DFT results

[PET-OMat-S (machine-learned potential)] MgVCo2 (space group P4/mmm), neutral V vacancy, 32-atom cell, from the pure elements: defect formation enthalpy ΔHf = 2.6 eV
[BLYP] Co4GaSe8(001) surface (space group F-43m, #216), 15.0 Å film: electron work function = 4.9 eV
[PET-OMat-S (machine-learned potential)] Sc2Co3Ga (space group P6_3/mmc, #194): formation energy per atom = -0.4 eV atom⁻¹
[HSE06] In2Ga3As5 (space group Cm): calculated maximum bandgap in the neighbourhood of the Fermi energy = 0.759 eV, calculated highest occupied to lowest unoccupied eigenvalue gap = 0.759 eV [lab value: Ga0.6In0.4As (alloy, F-43m): band gap = 0.9 eV (polycrystal, direct, n-type, extrapolated to 0 K, optical absorption)]
[EAM (force field)] Zr4NiCu (space group P4/mcc, #124): Voigt–Reuss–Hill shear modulus = 31.79 GPa, modulus of elasticity (Hill average) = 87.53 GPa, elastic modulus C11 = 138.2 GPa, elastic modulus C12 = 121.0 GPa, elastic modulus C13 = 96.72 GPa, elastic modulus C33 = 159.0 GPa
[HSE06+D3] MgSnSi2O6 (space group R3, #146), two-dimensional structure, 3 layers (remark: doubtful): VBM depth below vacuum = 3.3 eV
[PBEsol] HfTiMoNi (space group P4mm, #99): ΘD (elastic) = 313.6 K
[LDA] Ta4CoAl (space group P4/mcc, #124): DOS within ~0.4 eV of EF = 0.891 states/eV per atom
[PBEsol] Ir4BiSb3Se4 (space group R3, #146): electron effective mass = 0.26 m0
[r2SCAN] Na4InBr5, film with its surfaces parallel to the (100) planes, about 14 Å thick ({310} on the underlying cubic axes), with Li for the outermost Na: calculated energy band gap = 2.6 eV
[r2SCAN+rVV10] Cs3As (space group P63cm), neutral Cs vacancy (next to 3 As and 9 Cs), 24-atom cell, Cs-rich: defect formation enthalpy ΔHf = 1.2 eV
[r2SCAN] ordered In0.25Ga0.75Sb (space group Pmm2, #25), neutral antimony vacancy defect (Vac_Sb) (next to 4 Ga), 32-atom cell (remark: doubtful: the cell's symmetry or starting geometry may have kept it from a lower structure): mean radial shift ⟨Δr⟩ of the defect's first neighbours (negative if inward) = -0.516 Å, largest host-atom relaxation distance = 0.808 Å